Simulation summary

At the r²SCAN level, SrBi4Nb2O11Te (Pmc21) shows a K0 of 64 GPa.
According to r²SCAN, MnFeNi2B4 (Imm2) has a K0 of 260 GPa.
According to PBEsol, TiTc2Ga (Fm-3m) has a K0 of 221 GPa.
At the r²SCAN level, Hf2CN (P4/mmm) shows a K0 of 266 GPa.
At the r²SCAN+rVV10 level, InPSe2S2 (P1) shows a K0 of 25 GPa.
According to r²SCAN, Cu3NiPd2O6 (I4_122) has a K0 of 178 GPa.
According to r²SCAN, KTaSb2O6 (Pa-3) has a K0 of 80 GPa.
According to r²SCAN+rVV10, Na3Cu3SeS2 (Pmmn) has a K0 of 54 GPa.
At the r²SCAN level, NaMgCl3 (Pnma) shows a K0 of 36 GPa.
According to r²SCAN+rVV10, Sr5Bi2O2 (P4/mmm) has a K0 of 48 GPa.
According to r²SCAN, Cu3Cd2Zn (P6_3/mmc) has a K0 of 112 GPa.
According to r²SCAN, Fe2Ga (I4/mmm) has a K0 of 157 GPa.
At the r²SCAN level, MgSiAs2 (P4_12_12) shows a K0 of 58 GPa.
According to r²SCAN, CuMn3N4 (I4/mmm) has a K0 of 222 GPa.
According to r²SCAN+rVV10, Tl2PtAs4Se8 (P-1) has a K0 of 24 GPa.
According to r²SCAN, Ta3W2MoN4 (Amm2) has a K0 of 341 GPa.
At the r²SCAN+U level, NbV3O10 (P2_1) shows a K0 of 31 GPa.
According to r²SCAN, CuGeAsSe (R3m) has a K0 of 70 GPa.
According to r²SCAN, TiAlB4 (P6/mmm) has a K0 of 223 GPa.
At the r²SCAN level, SrCeHf2O7 (Imma) shows a K0 of 165 GPa.
At the r²SCAN level, LiBe2NbO4 (P6_3/mmc) shows a K0 of 183 GPa.
At the r²SCAN level, Na7CN2 (C2/m) shows a K0 of 13 GPa.
At the r²SCAN+rVV10 level, KMgHF2 (P6_3/mmc) shows a K0 of 59 GPa.
According to r²SCAN, AlSn2Ge2TaO12 (Cmm2) has a K0 of 229 GPa.